Calculated properties

| formula | space group | functional | result |
|---|---|---|---|
| Fe$_3$Ni$_2$Rh$_3$ | Immm | DFT (r2SCAN) | electron occupation of the 3d subshell per iron atom 6.4; barycentre of the filled part of the Fe 3d band referenced to the Fermi energy -3.94 eV; electron occupation of the 3d subshell per nickel atom 8.8; barycentre of the filled part of the Ni 3d band referenced to the Fermi energy -2.25 eV; electron occupation of the 4d subshell per rhodium atom 8.4; barycentre of the filled part of the Rh 4d band referenced to the Fermi energy -3.22 eV |
| MnGeI$_4$ | C2/m | r2SCAN+U+rVV10 shifted to the HSE06 gap | direct-transition absorption onset at α = 1 × 10⁴ cm⁻¹ 3.04 eV; calculated excess of the optical onset over the energy gap 0.09 eV; direct-transition absorption onset at α = 10 × 10⁴ cm⁻¹ 3.38 eV; 589 nm absorption coefficient due to k-conserving transitions 0.00 per μm; ideal solar cell efficiency for a 0.5 μm thick absorber with direct absorption only 4.1 % |